Calculated properties

r2SCAN+rVV10 gives a gain peak (mostly the umbrella of CH3 bonded to Si; the higher in wavenumber of 2 such) in the infrared difference spectrum (after less before, reacting groups only, field normal to the surface, 20 cm-1 line width) of the step SiMe3(NMe2) → SiMe3* + NMe2* on InP(110) (bare) (cell area 1.5 nm²) (remark: not checked against measurements; the product may have lower forms) an infrared intensity gained (per cell, as that of one line of the same height) of 7.2 km/mol. r2SCAN+rVV10 gives a gain peak (mostly the umbrella of CH3 bonded to three Mo) in the infrared difference spectrum (after less before, reacting groups only, field normal to the surface, 20 cm-1 line width) of the step GaMe3 → GaMe2* + Me* on clean Mo(110) (cell area 1.1 nm²) (remark: not checked against measurements; the product may have lower forms) an infrared intensity gained (per cell, as that of one line of the same height) of 11 km/mol. r2SCAN+rVV10 gives a gain peak (mostly the antisymmetric C-H stretch of CH3 bonded to Al) in the infrared difference spectrum (after less before, reacting groups only, field normal to the surface, 20 cm-1 line width) of the step O-SiMe3* + AlMe2(OiPr) → O-AlMe(OiPr)* + SiMe4 (earlier: SiMe3(NMe2) binds at O-H and loses NMe2 as HNMe2) on α-cristobalite SiO$_{2}$(101) with a single-silanol density of 4.9 nm⁻² (cell area 1.6 nm²) (remark: not checked against measurements; the product may have lower forms) an infrared intensity gained (per cell, as that of one line of the same height) of 6.8 km/mol. r2SCAN+rVV10 gives a gain peak (mostly the Si-H stretch of SiH bonded to three Si) in the infrared difference spectrum (after less before, reacting groups only, field normal to the surface, 20 cm-1 line width) of the step Br* + H* → HBr(g) (at two bonded surface atoms (Ge-Br and Ge-H)) on Si(110) covered with hydrogen except at the reacting site (cell area 1.3 nm²) (remark: not checked against measurements; the product may have lower forms) an infrared intensity gained (per cell, as that of one line of the same height) of 28 km/mol. r2SCAN+rVV10 gives a gain peak (mostly the C-H stretch of CH bonded to two C and Pt) in the infrared difference spectrum (after less before, reacting groups only, field normal to the surface, 20 cm-1 line width) of the step Pt(MeCp)Me3 → Pt(MeCp)Me2* + Me* on Ru(0001), with a quarter layer of O in hcp hollows (2×2) (1.0 nm² cell) (remark: not checked against measurements; the product may have lower forms) an infrared intensity gained (per cell, as that of one line of the same height) of 1.4 km/mol. r2SCAN+rVV10 predicts that a gain peak (mostly the rock of CH3 bonded to O) in the infrared difference spectrum (after less before, reacting groups only, field normal to the surface, 20 cm-1 line width) of the step N-H* + SiPh(OMe)3 → N-SiPh(OMe)2* + MeOH on β-Si3N4(0001) with 6.0 NH2 and 6.0 NH per nm² (1.5 nm² cell) (remark: not checked against measurements; the product may have lower forms) has an infrared intensity gained (per cell, as that of one line of the same height) of 9.3 km/mol. r2SCAN+rVV10 predicts that a gain peak (mostly the antisymmetric deformation of CH3 bonded to Si) in the infrared difference spectrum (after less before, reacting groups only, field normal to the surface, 20 cm-1 line width) of the step S-H* + SiMe3(NMe2) → S-SiMe3* + HNMe2 on fully passivated Ge(100)-2×1 with one SH on each dimer atom along one side of the row and one H on each along the other (cell area 1.3 nm²) (remark: not checked against measurements; the product may have lower forms) has an infrared intensity gained (per cell, as that of one line of the same height) of 7.3 km/mol. r2SCAN+rVV10 gives a gain peak (mostly the O-H stretch of hydrogen-bonded OH bonded to two Al; the higher in wavenumber of 2 such) in the infrared difference spectrum (after less before, reacting groups only, field normal to the surface, 20 cm-1 line width) of the step O-H* + (O)2MoF4* → (O)3MoF3* + HF (earlier: MoF6 binds at O-H and loses F as HF, then the grafted group loses F as HF to another O-H) on hydroxylated α-Al$_{2}$O$_{3}$(0001) surface with 15.3 bridging OH groups per nm² (cell area 1.4 nm²) (remark: not checked against measurements; the product may have lower forms) an infrared intensity gained (per cell, as that of one line of the same height) of 1.1 km/mol. r2SCAN+rVV10 gives a gain peak (mostly the O-H stretch of weakly hydrogen-bonded OH bonded to two Hf) in the infrared difference spectrum (after less before, reacting groups only, field normal to the surface, 20 cm-1 line width) of the step O-H* + SiH3(NSi2H6) → O-SiH3* + disilazane on hydroxylated monoclinic HfO2(-111), with 2.3 terminal OH and 2.3 bridging OH per nm² (1.3 nm² cell) (remark: not checked against measurements; the product may have lower forms) an infrared intensity gained (per cell, as that of one line of the same height) of 14 km/mol. r2SCAN+rVV10 gives a gain peak (mostly the umbrella of CH3 bonded to Si) in the infrared difference spectrum (after less before, reacting groups only, field normal to the surface, 20 cm-1 line width) of the step SiMe3* → SiMe2* + Me* (earlier: SiMe3(NMe2) dissociates at its bond to NMe2) on bare Ir(111) (1.0 nm² cell) (remark: not checked against measurements; the product may have lower forms) an infrared intensity gained (per cell, as that of one line of the same height) of 4.2 km/mol.